* Ge4Si3C in R3m, neutral Ge vacancy (V(Ge)) (site 4 of 4), 32-atom cell, chemical potentials of the pure elements: PET-OMat-S (machine-learned potential) formation energy 1.71 eV
* HfSiO4 in I41/amd, (110) surface, 11.7 Å film: HSE06@PBE calculated band gap 6.27 eV [lab value: bulk HfSiO4 (amorphous): band gap 6.0 eV]
* SnTiSe4, In atom occupying a Sn lattice site (In(Sn)) in a sheet, doped with 25% indium: DFT (LDA) work function 6.09 eV
* HfTiO4 (100) in C2, slab thickness = 7.3 Å: DFT-PBE (remark: doubtful: it includes the strain energy of another functional's geometry) surface energy 0.93 J/m²